Simulation summary

Crystal & Symmetry & System & Functional & Remark & Result \\
\hline
OH-terminated α-cristobalite SiO$_{2}$(101) bearing 4.9 single Si–OH groups per square nanometer & - & C atom (in C2H5Al; bonded to 2 H and Al) of the adsorbed product of the step O-AlMe2* + H → O-AlMe(CH2)* + H2 (earlier: AlMe3 monomer binds at O-H and loses Me as CH4), θ = 0.61 nm⁻² & r2SCAN ΔSCF on r2SCAN+rVV10 geometries & not checked against measurements; the product may have lower forms; less sure, as electrons probably drifted into a level that the hole pulls down; about the mean of a spin-split line & C 1s core-level shift (CLS) referenced to C coordinated by 3 H and Al in the free AlMe3 molecule 0.29 eV; final-state (screening) part of the C 1s shift (relative to C bonded to 3 H and Al in gaseous AlMe3) -0.70 eV \\
gallium zinc oxide (amorphous, 5 Ga per 1 Zn) & - & O atom (neighbours Ga at 1.84 Å (which has 3 O), Ga at 1.87 Å (4 O), Ga at 1.94 Å (5 O); 2.93 Å from the defect) at an O vacancy holding one H (charge 0; as H on metal; the missing O was bonded to 2 Ga and 1 Zn; nearest metals Ga at 1.7 Å, Ga at 1.8 Å, Zn at 2.4 Å, Ga at 2.9 Å and Ga at 3.1 Å) & r2SCAN & a learned potential made the glass; this form is never the stable one in HSE06 & atomic s spin population ρ$_{s}$ in the PAW sphere 0.005 electrons; atomic p spin population (PAW sphere) 0.057 electrons \\
SrTiO$_{3}$ perovskite & - & (001) layer biaxially strained by -0.5%, I4cm space group, pseudocubic a axis no longer than b & r2SCAN+rVV10 & this method missed its lab check; functionals disagree on whether it's polar; the cell is polar, so this may be a frozen ferroelectric's response; r2SCAN+rVV10 missed a lab check of how strain shifts anatase's soft mode; omits the quantum motion that keeps real SrTiO3 non-polar & frequency of the soft mode polarized along a 44 cm^-1; soft phonon frequency for polarization along b 44 cm^-1; soft TO mode frequency for E ∥ c 95 cm^-1; soft-mode fraction of the ionic dielectric constant along a 0.22; fraction of the b-axis ionic permittivity due to the soft mode 0.22; fractional soft-mode contribution to ε$_{ion}$ along c 0.42 \\
CN on CoAl(110) with mixed Al/Co termination & - & A = 0.91 nm² & rev-vdW-DF2 & not checked against measurements; the surface itself rearranges; at best metastable in rev-vdW-DF2 & average formation energy per adsorbate at a coverage of 7.7 nm⁻², relative to gas-phase CH$_{4}$, NH$_{3}$ and H$_{2}$ 2.05 eV; average formation energy per adsorbate at a coverage of 9.9 nm⁻², relative to gas-phase CH$_{4}$, NH$_{3}$ and H$_{2}$ 2.49 eV \\
gaseous Mo2O2Cl8 in the saturated vapor over solid Mo2O2Cl8 & - & molecular solid, space group: P-1, formula units per primitive cell: 1 & PBE0-D4//rev-vdW-DF2 & the same calculation in rev-vdW-DF2 missed its lab check on differences between like compounds; melting and decomposition are ignored & mole fraction at the temperature giving a vapor pressure of 1 Torr 1.2e-06 \\
Mn at the Rh(111)/β-Si$_{3}$N$_{4}$(0001) coincidence interface & - & one impurity atom per 1.56 nm², near-coincidence match of 25:3 surface cells, in-plane rotation 30°, misfit accommodated by straining Si$_{3}$N$_{4}$ 2% and 2% & r2SCAN & this method missed its lab check; an idealized interface, with no sites tried inside the Si3N4; the host has moments that may be an artifact & solute-induced change in the work of separation per solute atom in the Rice-Wang model, solute on the Rh side after fracture (negative = embrittling) 0.14 eV; ΔW$_{sep}$ per unit area, solute staying with the Rh slab on separation 0.01 J m-2 \\
AlCl$_{2}$* dissociation to AlCl* + Cl* at the (111) surface of iridium & - & - & rev-vdW-DF2 & this method missed its lab check & activation energy (E$_{a}$) relative to the adsorbed reactant state 0.36 eV \\
anatase TiO$_{2}$ & I4$_{1}$/amd & $\mathrm{Bi_{Ti}}$, ground-state structure at each charge state q & HSE06 & not checked against measurements & change in defect formation energy at -1.5% volumetric strain under hydrostatic deformation, charge state -1, Fermi level at the VBM 390 meV; ΔE^f (q = -1, E$_{F}$ = E$_{v}$, σ ∥ [100], ε = -1%) 96 meV \\
CsCl-type IrAl(110) carrying a lone O adsorbate in every surface cell & - & surface unit cell of area 101 Å² & PBEsol + spin-orbit coupling + Boltzmann transport & the same calculation in r2SCAN missed its lab check on pure metals; a wider cell would probably scatter more & surface diffuseness 1 − p (0 = fully specular) 0.266; (ρ$_{film}$ − ρ$_{0}$)·t/2 for a thick film with two identical surfaces, averaged over current directions 11.55 μΩ cm nm; excess resistivity × film thickness per surface, thick-film limit, for current flow along [001] 6.32 μΩ cm nm; excess resistivity × film thickness per surface, thick-film limit, for current flow along [1-10] 16.64 μΩ cm nm; diffuse scattering cross-section per defect, σ$_{diff}$ 7.3 Å²; resistivity-thickness product increment from surface defects, per unit areal density (1 nm⁻²), referenced to the clean surface 3.18 μΩ cm nm \\
gaseous AlH2(CH3O) & - & - & PBE0-D3(BJ) & - & aluminum-oxygen bond length (central atom to ligand atom) 1.687 Å; aluminum-hydrogen bond length (central atom to ligand atom) 1.575 Å; Knizia IAO charge on the central Al atom 0.98 e; QTAIM charge on the central Al atom 2.31 e \\
cleavage of the Ge–O bond by aqueous HF$_{2}$⁻ in the GeH$_{2}$(SiH$_{3}$)-OH cluster model of SiGe & - & 1 M etchant, 3 more waters treated explicitly, associative channel & LC-ωPBE-D3(BJ)/SMD//B3LYP-D4 & this method missed its lab check & Gibbs free energy of the reactant complex relative to the separated reactants at 25 °C 24.4 kJ mol⁻¹; Gibbs free energy at 25 °C of adduct intermediate Int1 referenced to the infinitely separated reactants 41.8 kJ mol⁻¹; free energy of the second transition state (2 hydrogen transfers) with respect to the isolated reactants at 25 °C 52.5 kJ mol⁻¹; Gibbs free energy of the second intermediate (adduct) relative to the separated reactants at 25 °C 24.7 kJ mol⁻¹; ΔG of the product complex vs. separated reactants (25 °C) 12.7 kJ mol⁻¹ \\
gas-phase dissociative electron attachment e⁻ + InMe2(NHtBu) → InMe2⁻ + NHtBu & - & - & r2SCAN-D4//ωB97X-D3(BJ) & not checked against measurements & thermochemical threshold E$_{th}$(0 K) 1.59 eV \\